[Ge(C2H3NO2)(OH)4]2− in water, octahedral, singlet, ligand bound by 1 O on N and 1 carbonyl O; ligand, in any protonation state: acetohydroxamate by B3LYP-D4/C-PCM with 12 explicit outer waters -> mean bond length from Ge to the ligand's O on N 1.948 Å, mean bond length from Ge to the ligand's carbonyl O 1.997 Å, mean bond length from Ge to hydroxide 1.889 Å, number of hydrogen bonds donated to the outer waters 1, number of hydrogen bonds accepted from the outer waters 10